ωB97M-V/SMD//B3LYP-D4 gives the third intermediate in the aqueous cleavage of the Si-N bond of SiF3-NHSiH3 (a cluster model of silicon nitride) by water (helped by ethylenediamine) (3 further explicit waters, etchant at 1 mol/L, associative path; at this point: adduct) a Wiberg bond index (WBI) for the Si-N bond to the departing group of 0.44, an IAO partial charge of the central Si of 1.99 e, a charge of the departing N atom in the intrinsic atomic orbital basis of -0.95 e and a WBI of the newly formed Si–O bond of 0.77.

r2SCAN + T-matrix and Boltzmann transport gives V_As in cubic BAs (#216) (charge state +1, free-carrier scattering neglected, defect concentration 1 × 10²⁰ cm⁻³) (remark: this method missed its lab check on dopants that give free carriers; a lower structure may have been missed; this charge state may not be the stable one) a phonon heat conductivity at a temperature of 200 K of 133 W/m-K, a phonon heat conductivity at a temperature of 400 K of 81.6 W/m-K and a phonon heat conductivity at a temperature of 600 K of 65.0 W/m-K.

ωB97X-D3(BJ) gives gaseous CMe⁻ (triplet, anion of: methylcarbon) an E_ZPE of 0.958 eV, a min. harmonic vib. freq. of 890 cm^-1 and a highest normal-mode frequency (harmonic) of 2855 cm^-1.

optB86b-vdW on r2SCAN geometries gives dissolved Co in Ti2N (P42/mnm) (rich limits set by the pure elements or spontaneous vacancies, ignoring other compounds) (remark: the same calculation in r2SCAN missed its lab check) an equilibrium activation energy Q for diffusion via Ti vacancies in the Ti-rich limit, measured from its lowest-energy site of 6.28 eV and an activation energy for Ti-vacancy-mediated diffusion at equilibrium under N-rich conditions, referenced to the most stable site of 3.48 eV.

ωB97M-V/C-PCM//B3LYP-D4 predicts that the aqueous cleavage of the Ge-H bond of GeH(SiH3)(OH)-H (a cluster model of SiGe) by OH⁻ (3 further explicit waters, etchant at 1 mol/L, associative path) (remark: this method missed its lab check; rough, as its top isn't a saddle; ωB97M-V's barriers for Ge and SiGe are far above those from measured etch rates) has a Gibbs free energy barrier at 25 °C (largest rise from the reactants or any preceding minimum) of 91.1 kJ/mol and a log10 of the Eyring rate constant per bond (s⁻¹) at 25 °C and 1 M etchant of -3.2.

optB88-vdW//rev-vdW-DF2 gives the elementary step AlCl2F* → AlCl2* + F* at the Al/Ni-terminated (110) surface of NiAl (remark: this method puts whole depositions too far uphill) a reaction energy for separately adsorbed reactants and products of 0.65 eV.

LAK on r2SCAN geometries gives an In atom (neighbours O at 2.14, 2.14, 2.18, 2.23, 2.34 and 2.35 Å; nearest metal In at 3.13 Å; 4.42 Å from the defect) at an O vacancy (charge +1; the missing O was bonded to 3 In; nearest metals In at 2.0 Å, In at 2.0 Å, In at 2.2 Å, Ga at 3.5 Å and Zn at 3.7 Å) in amorphous mixed oxide of indium, gallium and zinc in the atomic proportions 3:1:2 (remark: not checked against measurements; a learned potential made the glass; the isotropic part lacks core polarization; this form is never the stable one in HSE06) an a_iso(¹¹⁵In) of 109 MHz, a ¹¹⁵In hyperfine interaction along the principal axis of weakest coupling of 105 MHz, a middle eigenvalue of the In-115 hyperfine matrix (ordered by magnitude) of 106 MHz and a principal hyperfine parameter A_ii of ¹¹⁵In (largest in magnitude) of 116 MHz.

HSE06 gives Nb at the Si position (NbSi) in alpha-quartz SiO2 (#154) (charge 0, spin 1/2, about C2 symmetry, nucleus: O with 2 Si at 1.61 to 1.62 Å, 3.55 Å from the atom with the most spin, mean of 2 alike) an oxygen-17 hyperfine interaction tensor eigenvalue closest to zero of -0.01 MHz, an oxygen-17 hyperfine interaction tensor eigenvalue with the middle absolute value of -0.19 MHz, a largest-magnitude principal value of the ¹⁷O hyperfine tensor of -1.03 MHz and a core contribution to the ¹⁷O Fermi contact term of 0.11 MHz.

B2GP-PLYP-D3(BJ)//ωB97X-D3(BJ) gives gaseous HfCpF (name: (cyclopentadienyl)fluorohafnium) (remark: not checked against measurements; not a one-electron transition, so may not be a spectrum's first strong band) a vertical IP of 6.93 eV.

r2SCAN predicts that a C–Mg defect pair (CO–MgGa) in monoclinic Ga2O3 (lowest-energy configuration for each charge state) (remark: the pair may not be bound; not checked against measurements) has a lowest principal value of the elastic dipole tensor for q = -1, E_F = E_VBM (positive = expansive) of -2.6 eV, an intermediate principal value of the force dipole tensor (elastic dipole, positive for dilation of the crystal) in the -1 charge state, E_F at the valence band top of 12.5 eV and a highest elastic dipole principal value for the defect with charge -1, Fermi level at the top of the valence band (expansion positive) of 16.6 eV.

LC-ωPBE-D3(BJ)/SMD//B3LYP-D4 predicts that the reaction of HF2⁻ with Ge(OSiH3)2(SiH3)-SiH3 in water, breaking the Ge–Si bond (cluster model of native-oxide-covered SiGe) (explicit solvation by 3 further H2O, 1 mol dm⁻³ etchant, associative mechanism as an alternative to the lowest route found) (remark: this method missed its lab check; rough, as a constrained structure stands in for a saddle; ωB97M-V's barriers for Ge and SiGe are far above those from measured etch rates) has a Gibbs free energy barrier at 25 °C (largest rise from the reactants or any preceding minimum) of 165.8 kJ/mol.

optB88-vdW//rev-vdW-DF2 gives the reaction CHC(O)CF(O)O* → CHCO* + OCFO* on Cu(111) (remark: the same calculation in rev-vdW-DF2 missed its lab check) an activation energy from the adsorbed reactant of 0.50 eV.

r2SCAN predicts that a Si monovacancy (VSi) in zinc-blende Si0.5Ge0.5 (chemically ordered alloy, most stable configuration at every charge state) (remark: the spin is unsure; not checked against measurements) has an acceptor ionization energy (0/-1) of 0.29 eV, a pressure dependence of the (0/-1) level above E_V, d(E_T − E_V)/dP of 25 meV/GPa and a pressure coefficient of the (0/-1) transition level relative to the conduction band, as depth below the CBM of -42 meV/GPa.

PBEsol (partly with r2SCAN force constants) + T-matrix and Boltzmann transport predicts that Mg at the C position (MgC) in 4H-SiC (4H, Mg_C(k), q = +2, 2 unpaired spins, relaxed off-center, no phonon–carrier scattering, n_def = 1×10²⁰ cm⁻³, orientational average) (remark: the same calculation in r2SCAN missed its lab check on dopants that give free carriers; the defect's scattering is probably a little low; leaves out scattering by the defect's spin or reorientation; may not be converged in the phonon mesh; from a small supercell, whose images affect the defect strongly) has a lattice contribution to thermal conductivity at 300 K including boundary scattering with L_b = 20 nm of 20.9 W/m-K, a lattice contribution to thermal conductivity at 300 K including boundary scattering with L_b = 100 nm of 40.3 W/m-K and a lattice contribution to thermal conductivity at 300 K including boundary scattering with L_b = 1000 nm of 67.9 W/m-K.

r2SCAN + transition-state theory with r2SCAN vibrations gives PtAl (#198) (stoichiometric composition) (remark: this method missed its lab check on diffusion in compounds; a lower path may exist) an Arrhenius activation energy of the Al net-transport diffusion coefficient (not the tracer one) at 300 °C of 2.70 eV, a log10 of the mass-transport (non-tracer) diffusion coefficient of Al in cm²/s at 100 °C of -37.5, a log10 of the mass-transport (non-tracer) diffusion coefficient of Al in cm²/s at 300 °C of -24.8, a log10 of the mass-transport (non-tracer) diffusion coefficient of Al in cm²/s at 400 °C of -21.3, a pre-exponential factor of the net-transport (not tracer) diffusion coefficient of Al of 0.08 cm²/s and a V_a of D_Al (net-transport diffusivity, not tracer) of 1.12 atomic volumes.

PBEsol predicts that the band of the symmetric Ru-O stretch of O bonded to C and three Ru (mixed with the skeletal bend at Ru bonded to O and 9 Ru; motion of the slab's own bonds; one mode per cell) at the reacting site before the step OMe* + H* → MeOH (earlier: MeOH dissociates at a bond to H) on uncovered (0001) face of ruthenium (1.0 nm² per periodic cell) (remark: such values missed their lab check in r2SCAN+rVV10) has a harmonic normal-mode frequency of 341 cm^-1.

rev-vdW-DF2 predicts that Al(N(CH3)2)I(ads) → Al(N(CH3)2)(ads) + I(ads) on γ-TiAl(110) (Al termination) (remark: the saddle has no imaginary mode on a rigid slab) has a stretched Al-I bond length in the TS geometry (bond breaking) of 3.61 Å, a q_ads(TS), net Bader charge of -1.18 e and a ZPE correction to E_a,fwd of -0.01 eV.

rev-vdW-DF2 gives the dissociation of adsorbed CCHCHCHCO into adsorbed CCHCHCHC and O on O-precovered Rh(111) (7.9 O atoms per nm²) (slab cell with a surface area of 1.01 nm²) (remark: the barrier may be too high, as the path starts above the reactants' lowest state; the layer rearranges into a higher form than its reference, and a lower one may exist; the search may have missed a lower arrangement of the layer) a stretched C-O bond length in the TS geometry (bond breaking) of 1.85 Å, an abs(ν_imag) at the TS, rigid slab of 497 cm^-1, a q_ads(TS), net Bader charge of -0.78 e and a ZPE correction to E_a,fwd of -0.06 eV.

r2SCAN+rVV10 gives dual cation-doped m-Hf0.5Zr0.5O2 (P21/c) with Al on 6.25% and Si on 3.12% of cation sites and charge-compensating vacancies on 1.56% of O sites (zero external stress, random alloy modelled by one Zr15Hf14Al2SiO63 SQS) (remark: not checked against measurements) an average high-frequency dielectric constant ε_∞ of 4.56.

optB88-vdW//rev-vdW-DF2 gives an adlayer of CH3CH(CH2)CH3 on the Al-terminated (100) surface of RuAl (slab cell with a surface area of 1.07 nm²) (remark: not checked against measurements) an average formation energy per adsorbed species at 0.9 per square nanometre, relative to CH4 and H2 in the gas phase of 1.73 eV, an average formation energy per adsorbed species at 1.9 per square nanometre, relative to CH4 and H2 in the gas phase of 1.68 eV, an average formation energy per adsorbed species at 2.8 per square nanometre, relative to CH4 and H2 in the gas phase of 1.62 eV, an average formation energy per adsorbed species at 3.7 per square nanometre, relative to CH4 and H2 in the gas phase of 1.63 eV, an average formation energy per adsorbed species at 4.7 per square nanometre, relative to CH4 and H2 in the gas phase of 1.91 eV and an average formation energy per adsorbed species at 5.6 per square nanometre, relative to CH4 and H2 in the gas phase of 2.32 eV.

ωB97M-V/SMD//B3LYP-D4 with no outer waters predicts that aqueous [MoO(OH)4]⁻ (distorted square pyramidal, doublet) has a Wiberg bond order between Mo and the oxo ligand of 1.70 and a WBI of the Mo–O(hydroxide) bond of 0.65.

r2SCAN predicts that slip on (01-10) with slip vector [0001] in CoSn (#191) (d = 1.51 Å between the atomic planes on either side of the cut) (remark: not checked against measurements; an electronic state is unsure) has a maximum restoring stress, relaxation along the plane normal only of 15.71 GPa.

r2SCAN+rVV10 predicts that Sn-site Na in free-standing 1T-SnS2 single layer (remark: the same atoms are lower as another defect; such values missed their lab check) has an acceptor ionization energy (0/-1) of 1.24 eV, a transition level ε(0/-1) measured down from the CBM of 0.71 eV and a vacuum-aligned ε(0/-1) of -5.87 eV.

r2SCAN+rVV10 predicts that TiO2 (rutile) ((100) film strained 50% of the way to the lattice of SnO2, space group Pnn2) (remark: not checked against measurements) has a normalized projection of the VBM onto O atoms of 0.99, a Ti character of the CBM of 0.95 and an O character of the CBM of 0.05.

r2SCAN+rVV10 predicts that C at the Ga position (CGa) in GaSb has a shortest C–Sb separation, defect charge 0 of 2.33 Å, a displacement of C from the lattice site in charge state 0 of 0.05 Å, a shortest C–Sb separation, defect charge -1 of 2.33 Å and a displacement of C from the lattice site in charge state -1 of 0.09 Å.

PBEsol on r2SCAN geometries gives dissolved Cu in Ta2C (P-3m1) (rich limits set by the pure elements or spontaneous vacancies, ignoring other compounds) (remark: not checked against measurements) an activation energy for interstitial diffusion at equilibrium under Ta-rich conditions, referenced to the most stable site of 3.85 eV and an activation energy for interstitial diffusion at equilibrium under C-rich conditions, referenced to the most stable site of 4.85 eV.

RPBE predicts that Si at the Ti position (SiTi) in Al3Ti (#139) (D0₂₂ phase) (remark: not checked against measurements) has a relative formation energy of Si (most stable site = 0) under extreme Al-rich conditions, at which a native defect forms at no energy cost of 0.78 eV, a relative formation energy of Si (most stable site = 0) under extreme Ti-rich conditions, at which a native defect forms at no energy cost of 3.17 eV and a relative formation energy of Si (most stable site = 0) at chemical potentials midway between the two limits of 1.97 eV.

PBEsol predicts that polar orthorhombic (Pca21) Hf0.5Zr0.5O2 with Ti on 6.25% of the cation sites (clamped to the polar phase's (001) plane at -1% biaxial strain, in its own lowest orientation, one quasi-random Hf15Zr15Ti2O64 cell) (remark: not checked against measurements) has a shortest cell edge in the pseudocubic setting of 4.964 Å, an intermediate-length cell edge in the pseudocubic setting of 5.073 Å and a largest pseudocubic lattice parameter of 5.181 Å.

transition-state theory on optB88-vdW//r2SCAN+rVV10 predicts that the reaction [C2H3O2]* + Ru(tmm)(CO)3 → [C2H3O2]Ru(tmm)(CO)2* + CO (Ru(tmm)(CO)3 = tricarbonyl(trimethylenemethane)ruthenium) at a full inhibitor layer of acetic acid (bound by AcOH → C2H3O2* + ½ H2; 7.4 per nm²) on clean (110) facet of W (1.48 nm² surface unit cell, gas-phase pressure of 10 Pa) (remark: not checked against measurements; with estimated vibrations) has a base-10 logarithm of the product desorption rate constant in s⁻¹ at 250 °C of 12.6.

rev-vdW-DF2 predicts that the reaction PhEt* + O* → cyclo[C(CHCH3)CHCHCHCHCH]* + OH* on Mo(110) (PhEt: ethylbenzene) (remark: this method missed its lab check) has an E_a relative to separately adsorbed reactants of 1.22 eV.

PBE0-D3(BJ) predicts that the gas-phase reaction SiH3(nPr) → SiH2 + C3H8 (remark: the same calculation in ωB97M-V missed its lab check) has a H_TS − H_reactants at 298 K, single step of 278.7 kJ/mol and a ΔS^‡ for one step at 298 K, 1 bar of 10 J/(mol K).

LAK on r2SCAN geometries predicts that an In atom (bonded to 5 O at 2.05 to 2.39 Å) in amorphous InGaZnO4 of low density (5.53 g/cm³) (defect-free, quenched sample 4) (remark: such values missed their lab check, which had only other elements; a learned potential made the glass) has a quadrupole coupling constant C_Q of ¹¹⁵In of 222 MHz.